{"compound": "In5As3Te3", "space_group": "Pmm2", "method": "HSE06", "E_form [eV per atom]": -0.4}